First-principles data

1. monoclinic hafnia [P2₁/c], In incorporated on the Hf sublattice next to Sr incorporated on the Hf sublattice: DFT-HSE06 (remark: the host may rearrange around In_Hf–Sr_Hf(0); the host may rearrange around In_Hf–Sr_Hf(-1)) acceptor ionization energy (0/1−) 0.73 eV, charge-state transition level (0/1−) under the CBM 4.96 eV
2. half-Heusler ScNiSb, N incorporated on the Sb sublattice: r2SCAN with HSE06 band edges acceptor ionization energy (0/1−) 0.02 eV, charge-state transition level (0/1−) under the CBM 0.37 eV
3. BiMg₂O₂(PO₄) [Pnma], Mg on the Bi site: DFT-HSE06 charge-state transition level (1+/0) referenced to the VBM 0.87 eV, donor ionization energy (1+/0) 4.21 eV, acceptor ionization energy (0/1−) 0.91 eV, charge-state transition level (0/1−) under the CBM 4.17 eV
4. LiZn(CO₃)(OH) [Pmn2₁], interstitial Zn: DFT-HSE06 (remark: further charges may be stable) charge-state transition level (2+/0) referenced to the VBM 3.66 eV, charge-state transition level (2+/0) under the CBM 2.26 eV, charge-state transition level (0/2−) referenced to the VBM 5.26 eV, charge-state transition level (0/2−) under the CBM 0.67 eV
5. Tb₂Ti₂O₅S₂ [I4/mmm], N incorporated on the O sublattice, site 8g at 0 0.5 0.1: r2SCAN with HSE06 band edges (remark: further charges may be stable; 4f levels left out) acceptor ionization energy (0/1−) 0.10 eV, charge-state transition level (0/1−) under the CBM 1.80 eV
6. BiSbTe3 [P2/m], Sb vacancy: r2SCAN+rVV10 with HSE06 band edges (remark: further charges may be stable) charge-state transition level (1+/3−) referenced to the VBM 0.05 eV, charge-state transition level (1+/3−) under the CBM 0.58 eV
7. Ca₂TiSnSi₂O₁₀ [P1̄], Si vacancy: r2SCAN with HSE06 band edges (remark: further charges may be stable) charge-state transition level (3+/2+) referenced to the VBM 1.25 eV, charge-state transition level (3+/2+) under the CBM 3.80 eV, charge-state transition level (2+/1+) referenced to the VBM 1.77 eV, charge-state transition level (2+/1+) under the CBM 3.28 eV, charge-state transition level (1+/0) referenced to the VBM 2.07 eV, donor ionization energy (1+/0) 2.97 eV
8. Sb2Se3 [C2/m], As on Se's site, site 4i at 0.47 0 0.71: r2SCAN+rVV10 with HSE06 band edges acceptor ionization energy (0/1−) 0.00 eV, charge-state transition level (0/1−) under the CBM 0.83 eV
9. Be2Si2As3P [C2], Al on Si's site: r2SCAN with HSE06 band edges acceptor ionization energy (0/1−) 0.05 eV, charge-state transition level (0/1−) under the CBM 1.56 eV
10. 4H-silicon carbide [P6₃mc], P incorporated on the C sublattice next to S incorporated on the C sublattice: DFT-HSE06 charge-state transition level (3+/2+) referenced to the VBM 2.16 eV, charge-state transition level (3+/2+) under the CBM 0.98 eV, charge-state transition level (2+/1+) referenced to the VBM 2.39 eV, charge-state transition level (2+/1+) under the CBM 0.75 eV, charge-state transition level (1+/0) referenced to the VBM 3.06 eV, donor ionization energy (1+/0) 0.08 eV
11. C [Fd-3m], Gd on C's site: DD-RSH-CAM (remark: 4f levels left out) charge-state transition level (2+/1+) referenced to the VBM 0.19 eV, charge-state transition level (2+/1+) under the CBM 5.38 eV, charge-state transition level (1+/0) referenced to the VBM 1.43 eV, donor ionization energy (1+/0) 4.15 eV, acceptor ionization energy (0/1−) 2.55 eV, charge-state transition level (0/1−) under the CBM 3.02 eV
12. CuAu-type In₀.₅Ga₀.₅P, In vacancy: DFT-HSE06 charge-state transition level (3+/1+) referenced to the VBM 0.43 eV, charge-state transition level (3+/1+) under the CBM 1.33 eV, charge-state transition level (1+/2−) referenced to the VBM 1.03 eV, charge-state transition level (1+/2−) under the CBM 0.73 eV, charge-state transition level (2−/3−) referenced to the VBM 1.11 eV, charge-state transition level (2−/3−) under the CBM 0.65 eV
13. Ag₂ZnSiS₄ [Pmn2₁], Al incorporated on the Zn sublattice: r2SCAN with HSE06 band edges (remark: further charges may be stable) charge-state transition level (1+/1−) referenced to the VBM 2.44 eV, charge-state transition level (1+/1−) under the CBM 0.10 eV
14. BaMg₃(CO₃)₄ [R32], interstitial O: r2SCAN with HSE06 band edges (remark: further charges may be stable) acceptor ionization energy (0/1−) 2.54 eV, charge-state transition level (0/1−) under the CBM 4.27 eV, charge-state transition level (1−/2−) referenced to the VBM 3.05 eV, charge-state transition level (1−/2−) under the CBM 3.76 eV
15. TaRuSb [F4̄3m], N incorporated on the Sb sublattice: r2SCAN with HSE06 band edges (remark: further charges may be stable) charge-state transition level (4+/1+) referenced to the VBM 0.21 eV, charge-state transition level (4+/1+) under the CBM 1.08 eV, charge-state transition level (1+/0) referenced to the VBM 0.29 eV, donor ionization energy (1+/0) 1.00 eV, acceptor ionization energy (0/1−) 0.32 eV, charge-state transition level (0/1−) under the CBM 0.98 eV
16. magnesium sulfate [Cmcm], C incorporated on the O sublattice, site 8f at 0 0.25 0.06: DFT-HSE06 charge-state transition level (2+/1+) referenced to the VBM 2.47 eV, charge-state transition level (2+/1+) under the CBM 5.32 eV, charge-state transition level (1+/0) referenced to the VBM 3.15 eV, donor ionization energy (1+/0) 4.64 eV, acceptor ionization energy (0/1−) 4.80 eV, charge-state transition level (0/1−) under the CBM 2.99 eV
17. BiTa₇O₁₉ [P6̄c2], Ta on the Bi site: DFT-HSE06 charge-state transition level (2+/1+) referenced to the VBM 3.50 eV, charge-state transition level (2+/1+) under the CBM 0.91 eV
18. Li2PdO2 [Immm], N on O's site: DFT-HSE06 charge-state transition level (1+/0) referenced to the VBM 0.03 eV, donor ionization energy (1+/0) 3.17 eV, acceptor ionization energy (0/1−) 2.08 eV, charge-state transition level (0/1−) under the CBM 1.11 eV
19. Na₆MgS₄ [P6₃mc], Ca incorporated on the Na sublattice, site 6c at 0.47 0.53 0.33: DFT-HSE06 charge-state transition level (1+/0) referenced to the VBM 3.49 eV, donor ionization energy (1+/0) 0.07 eV
20. orthorhombic calcium zirconate [Pnma], interstitial O: r2SCAN with HSE06 band edges charge-state transition level (3+/2+) referenced to the VBM 0.58 eV, charge-state transition level (3+/2+) under the CBM 5.06 eV, charge-state transition level (2+/1+) referenced to the VBM 0.66 eV, charge-state transition level (2+/1+) under the CBM 4.98 eV, charge-state transition level (1+/0) referenced to the VBM 0.87 eV, donor ionization energy (1+/0) 4.77 eV
21. MgZn₂Te₃ [Cc], Zn on the Te site, site 4a at 0.37 0.24 0.63: DD-RSH-CAM charge-state transition level (1−/2−) referenced to the VBM 2.48 eV, charge-state transition level (1−/2−) under the CBM 0.65 eV
22. spinel AgIn₅S₈, In on the Ag site: r2SCAN with HSE06 band edges (remark: further charges may be stable; Its formation energy is below zero at every Fermi level, so either the crystal takes up this defect in bulk, or a competing phase that would limit it isn't listed) charge-state transition level (2+/1+) referenced to the VBM 0.90 eV, charge-state transition level (2+/1+) under the CBM 0.05 eV, charge-state transition level (1+/0) referenced to the VBM 0.94 eV, donor ionization energy (1+/0) 0.01 eV
23. wurtzite gallium nitride [P6₃mc], Bi incorporated on the Ga sublattice: r2SCAN with HSE06 band edges (remark: further charges may be stable) charge-state transition level (2+/1+) referenced to the VBM 1.22 eV, charge-state transition level (2+/1+) under the CBM 1.98 eV, charge-state transition level (1+/0) referenced to the VBM 1.96 eV, donor ionization energy (1+/0) 1.24 eV
24. InAsS₄ [I4̄], Mo incorporated on the As sublattice: r2SCAN+rVV10 with HSE06 band edges charge-state transition level (1+/0) referenced to the VBM 1.41 eV, donor ionization energy (1+/0) 1.52 eV, acceptor ionization energy (0/1−) 2.44 eV, charge-state transition level (0/1−) under the CBM 0.50 eV